Computed values

With rev-vdW-DF2, we obtain for subsurface interstitial P under the Rh(111) surface (1.8 P atoms/nm², most stable site 2.15 to 4.3 Å deep) a height of P relative to the top atomic plane of the clean surface of -3.13 angstrom, a closest phosphorus–rhodium contact distance of 2.16 angstrom and a Bader net atomic charge Q(P) of 0.58 e.
With r2SCAN meta-GGA, we obtain for a Ti atom (bonded to 4 O at 1.75 to 2.09 Å and 2 N at 2.13 to 2.27 Å; bonded to the added O; 1.2 Å outside the electrode's outer plane) at interstitial O (2.5 Å into the monoclinic ZrO2(010) from the electrode's outer plane) in a stack of monoclinic ZrO2(010) between TiN(001) electrodes with 5.5 more O per nm² (remark: one small model of the interface; includes a wider rearrangement of the stack; atoms move off their sites) a Bader partial charge q of titanium (ground state) of 2.20 e.